DFT results

Task: estimate the PBEsol result for the (110) surface of Ca2LaNi in P4mm (10.0 Å film).
Answer: work function 2.85 eV

Task: estimate the LDA result for the (110) Ag3Cu7 surface in P4mm (film 3.9 angstroms in thickness).
Answer: work function 5.05 eV

Task: estimate the r²SCAN+D3(BJ) result for N on the S site (site 5 of 6) in HfZrPtS6 in P3m1 (site fraction 1/24).
Answer: lattice constant a 3.593 Å, lattice constant c 16.84 Å, mean distance from the doped site to its 3 nearest neighbours 2.131 Å and change in volume per atom -1.284 %

Q: What does HSE12s+SOC give for ThIr2Ge2 in P4/nmm (remark: doubtful)?
A: The density of states within about 0.2 eV of the Fermi level is 0.390 states/eV per atom.

Q: What does r2SCAN give for TiNb5Co3Ni3 in Imm2?
A: The density is 8.634 g/cm³, the mean distance to the nearest neighbour is 2.508 Å, the lattice constant a is 4.212 Å, the lattice constant b is 12.03 Å, the lattice constant c is 6.570 Å and the mean distance from Co to its 13 nearest neighbours is 2.743 Å.

Task: estimate the MS-PBEl result for Bi on the Sc site in strontium scandate (SrSc2O4) in Cmcm (site fraction 1/12) (remark: doubtful: it includes the strain energy of another functional's geometry).
Answer: substitution energy 6.71 eV

Q: What does SOGGA give for YAu2In in P63/mmc?
A: The theoretical band gap is 0.00 eV.

Task: estimate the PBEsol+SOC result for Tl2MnSnCl6 in R-3 (remark: not the ground state).
Answer: net magnetic moment 0.50 μB/atom

Task: estimate the PBEsol result for a neutral N interstitial in La3Ni2N3P2 in I4/mmm (50-atom host supercell, chemical potentials taken from the elemental phases).
Answer: formation energy 0.23 eV

Task: estimate the PET-OMat-S (machine-learned potential) result for a neutral vacancy on the S sublattice (site 1 of 3) in MgHf4S8 in C2/m (26-atom host supercell, chemical potentials taken from the elemental phases).
Answer: formation energy 3.90 eV

Task: estimate the r2SCAN result for FePt3Ni3 in R3m.
Answer: lattice constant a 2.676 Å, lattice constant c 44.61 Å, density 14.72 g/cm³, mean distance to the nearest neighbour 2.530 Å and shortest distance between two atoms 2.439 Å

Q: What does HSE06 give for Ir on the Ni site in barium nickelate (BaNiO3) in P63mc (site fraction 1/6)?
A: The theoretical gap between filled and empty levels is 1.839 eV, the net spin moment of the cell is 1 μB and the largest spin moment on one atom is 0.610 μB.

Q: What does SevenNet-0 (machine-learned potential) give for Hf4Zr2MnZn5 in Cm?
A: The highest zone-centre vibration of the computed cell is 172.9 cm⁻¹ and the energy of mixing from Zr6MnZn5 and Hf6MnZn5 in the Immm structure is 0.165 meV/atom.

Q: What does sX-LDA give for the (11-20) PbCdSnS3 surface in P3m1 (film 6.0 angstroms in thickness)?
A: The electron affinity is 4.39 eV.

Task: estimate the M06-SX result for Cs2SnBr4I2 in I4/mmm (remark: doubtful).
Answer: hole mass (harmonic mean over directions) 1.070 m_e

Task: estimate the r2SCAN result for the (110) surface of IrNiO4 in I41md (4.4 Å film) (remark: doubtful: the cell isn't fully relaxed).
Answer: largest spin moment on one atom 1.594 μB